Simulation summary

Crystal; Space group; System; Theory; Result
PNO; Cc; +3% (001) biaxial strain; DFT (PBEsol); "minimum optical phonon frequency ω_min at the Γ point (imaginary modes negative) 192.8 cm^-1; average κL at 300 K 33.00 W m-1 K-1; isotopically pure lattice thermal conductivity κ_pure at 300 K, averaged over x, y and z 33.03 W m-1 K-1"
LaTiAu₂Zn; I4̄m2; -; DFT (PBEsol); minimum optical phonon frequency ω_min at the Γ point (imaginary modes negative) 77.56 cm^-1